DFT results

Task: estimate the PBEsol result for CoPt2Al4 (R-3m).
Answer: crystallographic density Dx 9.11 g/cm3, formation energy ΔEcp relative to the most competing phases -1 meV atom⁻¹ and electronic DOS g(EF) 0.16 per eV per atom

Task: estimate the HSE06 result for In2GeTe (I-42d).
Answer: minimum direct CB1–CB2 splitting near the CBM (HSE06, up to 5 eV) 1.31 eV

Task: estimate the HSE06, on the structure from r2SCANh, of the electrons alone, at long wavelengths result for ilmenite-type ZnTiO3 (R-3).
Answer: n_HSE06 2.179 and Δn (HSE06) 0.194

Q: What does HSE06 give for YInTe2 (R-3m)?
A: The theoretical band gap Eg is 0.41 eV.

Task: estimate the PBEsol result for Nb5Se4 (I4/m).
Answer: ρ(300 K) 79.6 μΩ cm

Q: What does r2SCAN give for La2Pt4AlSi3 (P-4m2)?
A: The net spin moment is 0.00 Bohr magnetons per atom.

Q: What does r2SCAN+rVV10 give for TlAgO2 (R-3m)?
A: The volume per atom is 16.0 Å³ per atom.

Task: estimate the r2SCAN result for BaY2ZnO5 (I4/mcm).
Answer: high-frequency dielectric constant 4.29, lowest optical phonon frequency ω_opt(Γ) 89 cm-1 and top of the phonon spectrum at Γ with the LO–TO correction applied 688 cm-1